Computed values

low-density amorphous InGaZnO₄ (4.75 g/cm³), O atom (bonded to 1 In and 2 Zn; 2.87 Å from the defect) at an O vacancy (charge 0; the missing O was bonded to 1 Ga and 2 Zn; nearest metals Ga at 1.5 Å, Zn at 1.7 Å, Zn at 2.8 Å, In at 3.1 Å and Ga at 3.6 Å) | HSE06 on r2SCAN geometries (remark: such values missed their lab check; a learned potential made the glass) | NQCC C_Q for ¹⁷O 5.62 MHz